DFT results

atomic Cl adsorbed on Cu(100), with half a layer of Cl in fourfold hollows (c(2×2)), coverage of 0.99 nm⁻² / vdW-DF2 (remark: not checked against measurements) / adsorption energy (negative if bound) -1.65 eV / energy of adsorption from half an isolated Cl2 molecule -0.52 eV
Al3Pt2 (P-3m1), hop of a host Pt atom into an adjacent Pt vacancy, d = 4.21 Å, Δ(x, y, z) = (1, 1, 0) in fractional coordinates / RPBE (remark: not checked against measurements; the jump passes through an intermediate minimum) / activation barrier for the jump 2.63 eV